First-principles data

formula & symmetry & system & theory & mean nearest-neighbour distance [Å] & out-of-plane distance between the outermost atoms [Å] & mean layer spacing [Å] \\
\hline
HfSSe & P2/m, no. 10 & 2D form, 2L & r2SCAN+D3(BJ) & 2.578 & 9.296 & 6.099 \\